Calculated properties

Crystal  Symmetry  System  Functional  Remark  Result  expt.
Ge(100)-(2×1):H with one H per dimer atom  -  etch step (*Ge)2(*GeH)GeCl + H2O(g) → (*Ge)2GeCl(OH) + *GeH2 (H2O breaking the Ge-Ge dimer bond), cell area 1.28 nm²  r²SCAN+rVV10  -  length of the new Ge-O bond in the product 1.80 Å; length of the new Ge-H bond in the product 1.53 Å  -
α-cristobalite SiO2(101) with 4.9 single silanols per nm²  -  reaction O-NbF4* + H2O → O-NbF3(OH)* + HF (co-reactant's ligand exchange; following O-H* + NbF5 → O-NbF4* + HF; the grafted Nb is bonded to one O and one OH of the surface), 1.63 nm² cell  r²SCAN+rVV10  -  highest occupied level of the slab (before the step, relative to vacuum) -8.38 eV; lowest unoccupied level of the slab (before the step, relative to vacuum) -4.26 eV; change in the cell's outward dipole (at the transition state, from the surface before the step) -0.09 e Å  -
clean rhodium (111) surface  -  ordered monolayer of the thiol C6H6S (R-SH → RS* + ½ H2, R = phenyl), grafting density 3.22 molecules/nm², 1 per simulation cell  optB88-vdW on rev-vdW-DF2 geometries  not checked against measurements; noisy by about 0.05 eV  work function of the uncoated surface 5.47 eV  -
baddeleyite (ZrO2)  -  C–Ge defect pair (CO–GeZr), charge +1, spin 1/2, on the O site with 4 Zr at a mean 2.21 Å, about C1 symmetry, nucleus: Zr with 7 O at 2.02 to 2.33 Å, 3.24 Å from the atom with the most spin  hybrid DFT (HSE06)  this charge is never the stable one; the isotropic part is numerically unsure by about 3 MHz; the isotropic part lacks core polarization  isotropic ⁹¹Zr hyperfine coupling a -7.96 MHz  -
short-circuited NbN(111)/Al0.86B0.14N(0001)/NbN(111) capacitor with a wurtzite film and Nb-terminated electrodes  -  8 cation planes across the film, ordered cation sublattice with zigzag chains of the minority species, film's in-plane lattice imposed on NaCl-type NbN, no domain walls  r²SCAN+rVV10  not checked against measurements  lower principal strain of the electrode to fit the film (positive if tensile) -2.7 %; higher principal strain of the electrode to fit the film (positive if tensile) -2.4 %  -
hexagonal Hf  P6_3/mmc, no. 194  Al substituting for Hf at the I2 intrinsic stacking fault on (0001)  RPBE on r²SCAN geometries  not checked against measurements  segregation energy (on the site nearest the fault plane, negative if bound) -0.209 eV  -
diamond cubic Si  -  Se–H defect pair (Se_Si–H_i), charge 0, spin 1/2, about C3v symmetry, nucleus: Si with 4 Si at 2.35 to 2.36 Å, 3.86 Å from the atom with the most spin, mean of 3 alike  DD-PBE0 on HSE06 geometries  the cell is far too small for this state; the isotropic part lacks core polarization  isotropic ²⁹Si hyperfine coupling a -19.8 MHz; axial ²⁹Si hyperfine coupling b (A∥ = a + 2b) -0.59 MHz  -
atomic F overlayer on NiAl(110) with mixed Al/Ni termination  -  fluorine coverage 5.7 nm⁻²  BEEF-vdW on rescaled rev-vdW-DF2 geometries  the same calculation in rev-vdW-DF2 missed its lab check on pure metals  mean adsorption energy per F atom (F taken from gaseous HF minus ½ H2, negative if exothermic) -1.10 eV  -
the product complex of the gas-phase ligand exchange TaH2(CH3O)3 + SiH4 → TaH3(CH3O)2 + SiH3OCH3  -  singlet  ωB97X-D3(BJ)  -  Ta-O distance (bond that the reaction breaks) 2.29 Å; Ta-O Mayer bond order (bond that the reaction breaks) 0.24; Si-H distance (bond that the reaction breaks) 2.39 Å; Si-H Mayer bond order (bond that the reaction breaks) 0.11; Ta-H distance (bond that the reaction forms) 1.79 Å; Ta-H Mayer bond order (bond that the reaction forms) 0.87  -
N vacancy near the interface of SiO2 on polar Al0.25Ga0.75N surfaces  -  3.9 Å into the Al0.25Ga0.75N from interface 1, the metal face, (0001), of Al0.25Ga0.75N against SiO2, at a site bonded to 2 Al + 2 Ga  hybrid DFT (HSE06)  one site in one model; includes a wider rearrangement of the stack; this method missed its lab check  effective correlation energy U (charge +1) 2.68 eV; effective correlation energy U (charge 0) 0.17 eV  -
the reaction Si2Cl6* → SiCl2SiCl3* + Cl* on Si-terminated Mo3Si(110) precovered with 7.4 Cl per nm²  -  1.35 nm² cell  RPBE//rev-vdW-DF2  the barrier may be too high, as the path starts above the reactants' lowest state; the layer rearranges into a higher form than its reference, and a lower one may exist; the reactant is unbound in this method, so this means little  activation barrier from the adsorbed reactant 3.68 eV  -
ethyl alcohol adsorbed on an uncovered nickel (100) surface  -  non-dissociative adsorption, θ = 1.04 nm⁻²  r²SCAN+rVV10  -  shortest bond from adsorbate O to surface Ni 2.11 Å; largest change in C-O bond length on adsorption 0.043 Å; largest change in O-H bond length on adsorption 0.013 Å  -
4H-SiC  -  N–vacancy defect pair (NC–VSi), hk configuration, C(h) and Si(k) sites, total magnetic moment 1 μ_B for q = -2 and 0 μ_B for q = -3  DFT (r2SCAN)  the carrier changes its orbital on the way; such barriers missed their lab check, and real ones can be far lower  classical capture barrier from the configuration-coordinate curves (electron capture at charge -2) 0.00 eV; Marcus capture barrier (electron capture at charge -2) 0.00 eV  -
fluorinated monoclinic HfO2(001), with 7.6 bridging F per nm²  -  C atom (bonded to 3 H and C; one of 2 alike) of intact adsorbed acetylacetone (enol), coverage 0.95 per nm²  HSE06 ΔSCF on r²SCAN+rVV10 geometries  not checked against measurements; one of several forms of this termination; the surface is metastable, as it has a lower form  core-level C 1s binding-energy shift (relative to C bonded to 3 H and C in gaseous Hacac, a mean over 2 such atoms) 0.17 eV  -
alpha-GaN  -  In–Zn defect pair (InGa–ZnGa), charge 0, spin 1/2, about Cs symmetry, nucleus: Ga with 4 N at 1.91 to 1.95 Å, 3.8 Å from the atom with the most spin, mean of 2 alike  hybrid DFT (HSE06)  -  quadrupole coupling eQVzz/h of ⁶⁹Ga -7.51 MHz; field-gradient asymmetry η 0.23; net spin on the atom (in its Voronoi cell) -0.002 electrons; net s spin on the atom (in its PAW sphere) -0.002 electrons; net p spin on the atom (in its PAW sphere) -0.003 electrons; net d spin on the atom (in its PAW sphere) 0.003 electrons  -
polar orthorhombic (Pca21) ZrO2 with Zn on 3.12% of the cation sites and compensating vacancies on 1.56% of the O sites  -  (111) film at 0% biaxial strain, one quasi-random Zr31ZnO63 cell, lowest unconstrained path found for polarization reversal in 32 formula units  r²SCAN+rVV10  -  volume per cation site (at the transition state) 33.86 Å³; calculated band gap (at the transition state) 4.28 eV  -
Ba/W co-doped orthorhombic Pbcn HfO2 with 6.25% Ba and 6.25% W on the cation sites  -  no applied stress, one SQS realization with cell contents Hf28Ba2W2O64  DFT (PBEsol)  not checked against measurements  shortest edge of the pseudocubic cell 4.981 Å; middle edge of the pseudocubic cell 5.172 Å; longest edge of the pseudocubic cell 5.673 Å  -
single Co adatom on Ta(110) with Mg in a quarter of its top layer  -  -  transition-state theory on PBEsol with r²SCAN+rVV10's prefactor  not checked against measurements; functionals disagree on its spin; the added element's arrangement is assumed  rate per path of hopping in the easiest direction (25 °C) 1.2e-15 s⁻¹; rate per path of hopping in the easiest direction (100 °C) 4.4e-10 s⁻¹; rate per path of hopping in the easiest direction (250 °C) 0.00095 s⁻¹; rate per path of hopping in the easiest direction (400 °C) 3.1 s⁻¹  -
amorphous In-Zn-O with In:Zn = 2:1  -  In atom (bonded to 5 O and 1 H; to 6 O without the defect; 2.00 Å from the defect) at an O vacancy holding one H (charge -1; as H on metal; the missing O was bonded to 3 In; nearest metals In at 1.9 Å, In at 2.0 Å, In at 2.7 Å, Zn at 3.0 Å and Zn at 3.1 Å)  DFT (r2SCAN)  not checked against measurements; a learned potential made the glass; it may ionize in a larger cell; metals trap two of the electrons, and in HSE06 such forms are almost never as stable as charge +1; without the cell's charged background, about 0.2 eV higher per unit of positive charge; with the core hole its sign may differ  initial-state In 1s binding-energy shift (relative to its element's mean in the defect-free film) 0.32 eV; initial-state In 1s binding-energy shift (relative to the same atom without the defect) 0.11 eV  -
clean RuAl(110)  -  ordered monolayer of the alcohol C12H26O (R-OH → RO* + ½ H2, R = dodecyl), grafting density 3.19 molecules/nm², 2 per simulation cell  rev-vdW-DF2  this kind of calculation missed its lab check; r2SCAN+rVV10's magnetism here may be an artefact; such changes were mostly too negative  change in work function on coating -1.65 eV  -
cubic Au  Fm-3m, no. 225  unsupported (111) film with a thickness of 1.19 nm, made, slab of 5 atomic layers, ordered N adlayer (6.8 atoms/nm²) on the top surface, 300 K, transport along [1-21]  PBEsol on rescaled r²SCAN geometries  not checked against measurements  ballistic conductance per width 8.78 G₀/nm; ballistic conductance per cross-sectional area 0.578 ×10¹⁵ S/m²; ratio to the bulk's ballistic conductance per area 0.654; ratio to the bulk's conductivity (at the same constant relaxation time) 0.401; ratio to the clean film's ballistic conductance (along the same crystal direction) 0.666  -
cubic W(433) surface  Im-3m, no. 229  miscut from (211), without reconstruction  r²SCAN+rVV10 on rescaled PBEsol geometries  not checked against measurements  work function 4.23 eV  work function 4.2 eV ((433) face)
trigonal Ta2C  P-3m1, no. 164  interstitial vanadium atom  optB86b-vdW on r²SCAN geometries  not checked against measurements  solution energy (against bulk V) 5.38 eV  -
4H-SiC(11-20) with an overlayer of SiO2  -  C atom (bonded to 1 H at 1.10 Å and 3 Si at 1.85 to 1.86 Å; bonded to the added H; 0.7 Å into the 4H-SiC from the interface) at a Si vacancy with added 2 H (charge -1; spin moment 1 μB; 2.1 Å into the 4H-SiC from the interface) in a stack  PBEsol ΔSCF on HSE06 geometries  atoms' shifts narrowly missed their lab check; one small model of the interface; the mean of any spin-split line  core-level C 1s binding-energy shift (relative to the mean line inside the 4H-SiC without the defect) -0.50 eV  -
zinc-blende GaAs  F-43m  Au on Ga's site, charge +1, spin 3/2, about C3v symmetry, nucleus: As with 4 Ga at 2.45 to 2.46 Å, 6.21 Å from the atom with the most spin, mean of 3 alike  PBEsol on HSE06 geometries  the ground state is unsure; not a gapped ground state in this method; the isotropic part lacks core polarization; in a test radical the isotropic part was over 25% off the all-electron value  isotropic ⁷⁵As hyperfine coupling a 12.2 MHz; axial ⁷⁵As hyperfine coupling b (A∥ = a + 2b) 4.07 MHz  -
α-Al2O3  R-3c  Ge on Al's site next to La on Al's site, charge -1, atom: O with 2 Al at 1.79 to 1.90 Å, 1 La at 2.13 Å and 1 Ge at 2.20 Å, 2.1 Å from the defect  r²SCAN ΔSCF  such values missed their lab check  core-level O 1s binding-energy shift (relative to the perfect crystal) -1.66 eV; initial-state part of the O 1s shift (relative to the perfect crystal) -1.07 eV; final-state (screening) part of the O 1s shift (relative to the perfect crystal) -0.59 eV  -
amorphous form of In2O3  -  In atom (bonded to 6 O; 3.02 Å from the defect) at interstitial H (charge -1; as a hydroxyl; nearest metals In at 2.5 Å, In at 2.6 Å, In at 2.8 Å, In at 2.8 Å and In at 3.0 Å)  DFT (r2SCAN)  such values missed their lab check, which had only other elements; a learned potential made the glass; it may ionize in a larger cell; metals trap two of the electrons, and in HSE06 such forms are almost never as stable as charge +1; includes a lasting rearrangement of the glass  quadrupole coupling C_Q of ¹¹⁵In -236 MHz; field-gradient asymmetry η 0.44  -
wurtzite ZnO  P63mc  Pd migration by the interstitial mechanism, path: the lowest for long-range travel, charge 0  DFT (PBEsol)  not checked against measurements  migration barrier 0.91 eV  -
amorphous mixed oxide of indium, gallium and zinc in the atomic proportions 1:4:1  -  O atom (bonded to 3 Ga; 2.95 Å from the defect) at an O vacancy holding one H (charge -1; as H on metal; the missing O was bonded to 1 In, 1 Ga and 1 Zn; nearest metals Zn at 2.2 Å, Ga at 2.2 Å, In at 2.5 Å, Ga at 2.8 Å and Zn at 3.1 Å)  LAK on r²SCAN geometries  such values missed their lab check; a learned potential made the glass; it may ionize in a larger cell; metals trap two of the electrons, and in HSE06 such forms are almost never as stable as charge +1; the sign means little, as η is near 1  quadrupole coupling C_Q of ¹⁷O 3.62 MHz  -
pristine Ir(111)  -  band of the bend of CH bonded to two C and Ir (the 5th highest in wavenumber of 5 such; 3 modes per cell) at the reacting site before the step C5H5* + H* → CpH (earlier: CpH dissociates at a bond to H), 1.0 nm² surface cell  DFT (PBEsol)  not checked against measurements  infrared intensity (per cell, field normal to the surface) 21 km/mol  -
near-interfacial oxygen vacancy in the HfSiO4/Si(001) system  -  depth 2.7 Å in a-HfSiO4 from interface 1, top Si(001) face/HfSiO4, site bound to 1 Si and 2 Hf  hybrid DFT (HSE06)  one site in one model; one charge is only metastable; includes a wider rearrangement of the stack; not converged with the cell's size; a lower structure may be missing; this method missed its lab check; includes rebonding  mass-weighted displacement ΔQ between the charge states (+2/+1) 7.4 amu^½ Å  -
β-Ga2O3  C2/m, no. 12  Fe–Hf defect pair (FeGa–HfGa), lowest formation energy configuration for each q  hybrid DFT (HSE06)  the supercell may bias an open shell's anisotropy; not checked against measurements  change in formation energy at a hydrostatic volume change of -1.5% (charge +1, Fermi level at the valence band top) 166 meV; change in formation energy at a hydrostatic volume change of +1.5% (charge +1, Fermi level at the valence band top) -162 meV; change in formation energy at -2% biaxial strain in the (001) plane (charge +1, Fermi level at the valence band top) 299 meV; change in formation energy at +2% biaxial strain in the (001) plane (charge +1, Fermi level at the valence band top) -206 meV; change in formation energy at -1% strain under uniaxial stress along [100] (charge +1, Fermi level at the valence band top) 31 meV; change in formation energy at +1% strain under uniaxial stress along [100] (charge +1, Fermi level at the valence band top) -28 meV  -